Simulation summary

crystal	case	functional	remark	overall reaction energy, normalised to the number of atoms removed [eV]
(-111)-oriented HfF4 surface	reaction Hf* + 4 F* + 3 C2H6(g) → Hf vacancy + HfF(C2H5)3(g) + 3 HF(g) at a top Hf atom (originally bonded to 6 F), cell area 1.78 nm²	HSE06-D3(BJ)//r2SCAN+rVV10	r2SCAN+rVV10 missed its lab check on which materials etch	9.93
bixbyite-structure Y2O3(111) fluorinated to 3.1 F per nm²	reaction Y* + 3 F* + 2 HI(g) → Y vacancy + YFI2(g) + 2 HF(g) at a top Y atom (originally bonded to 3 O and 3 F), cell area 1.94 nm²	r2SCAN+rVV10	this method missed its lab check on which materials etch	8.84
chlorinated m-HfO2(-111), Cl areal density 9.2 × 10¹⁴ cm⁻²	reaction Hf* + 4 Cl* + 3 H2O(g) → Hf vacancy + HfCl(OH)3(g) + 3 HCl(g) at a top Hf atom (originally bonded to 4 O and 3 Cl), cell area 1.31 nm²	r2SCAN+rVV10	this method missed its lab check on which materials etch; includes the strain of a crowded layer; may include a rearrangement of the surface	2.48
α-AlF3(01-12), six-coordinated site	reaction Al* + 3 F* + 3 Ga(NMe2)3(g) → Al vacancy + Al(NMe2)3(g) + 3 GaF(NMe2)2(g) at a top Al atom (originally bonded to 6 F), cell area 1.92 nm²	r2SCAN+rVV10	this method missed its lab check on which materials etch	6.73